First-principles data

PBEsol on HSE06 geometries gives Sc on Si's site next to Si on C's site in 4H-SiC (space group P63mc) (4H polytype, charge 0, spin 1/2, on the quasi-cubic site of C and the quasi-cubic site of Si, about C3v symmetry, nucleus: Sc with 4 C at 2.07 to 2.28 Å and 4 Si at 2.53 to 2.63 Å, part of the defect, 2.53 Å from the atom with the most spin) (remark: transition-metal guests' couplings missed their lab check) an isotropic ⁴⁵Sc hyperfine coupling a of 17.8 MHz and an axial ⁴⁵Sc hyperfine coupling b (A∥ = a + 2b) of 23.7 MHz.